crystal	space group	system	functional	elastic shear modulus [GPa]	Young modulus [GPa]	observed
Li2Cd2Se3	P-4m2, #115	without spin polarization	r²SCAN	19	49	-
Y3CoNi2Ga3	P-62m	no spin	r²SCAN	29	80	-
TiV2O7	P21/m, #11	-	r2SCAN+rVV10	50	119	-
NaCuSe	P4/nmm, #129	-	r2SCAN+rVV10	25	63	-
BaOs2P2	I4/mmm, #139	-	GGA-PBE	47.8	123	-
TiAuGa	P63/mmc, #194	-	r²SCAN	56	148	-
MgB2C2	Pnnm, #58	-	r²SCAN	127.2	296	-
calcium carbonate (CaCO3)	P212121, #19	-	r²SCAN	33	85	CaCO3 (calcite, R-3c): shear modulus = 31.7 GPa, Young's modulus = 84.3 GPa
NaPF6	Fm-3m	-	GGA-PBE	9	24	-
CoAsO4	P2/c, #13	without spin polarization	r2SCAN+U	160	396	-
Cu2BeBS4	I-4	-	GGA-PBE	44	114	-
ScAlC	Cmcm, #63	-	r²SCAN	99	234	-
RbEuNb2O6	Fm-3m, #225	-	r²SCAN	109	276	-
Cs2AgBiCl6 double perovskite	Fm-3m	-	r²SCAN	10	28	-
ZrRhBi	F-43m	-	r²SCAN	57	150	-
SrCaZn2Pb2	P3m1, #156	-	r²SCAN	28	69	-
La3ZnBr3	Pm-3m, #221	-	r²SCAN	24	62	-
Cr3AlB2	Pmmn, #59	-	r²SCAN	170	389	-
YbBe2N2	P-3m1	-	r²SCAN	151	353	-
BaThAs2	R-3m, #166	-	r2SCAN+rVV10	38	96	-
Sc3ZnN	Pm-3m, #221	-	r²SCAN	92	217	-
LiZr2Si2	P4/mbm	-	GGA-PBE	78	189	-
CaRh2O4	Pnma, #62	-	r²SCAN	88	230	-
ZrOsSi	P-62m	-	r²SCAN	119	304	-
NaNbB4	Cmmm	-	GGA-PBE	90	228	-
ζ-V4C3	-	-	r²SCAN	165.7	413	-
NaNbS2	P63/mmc, #194	-	r²SCAN	54	133	-
Re4Pt5Pb	Cmmm, #65	-	GGA-PBE	61	168	-
Ti5MoSb2	P-4m2, #115	-	r²SCAN	52	138	-
Ba2AuN	P63/mmc	-	r2SCAN+rVV10	18	48	-
auricupride (Cu3Au)	-	-	r²SCAN	52	140	Cu3Au (fcc, Fm-3m): Young's modulus = 114.74 GPa (polycrystal)
NiCoF4	P21/c	-	r²SCAN	55	145	-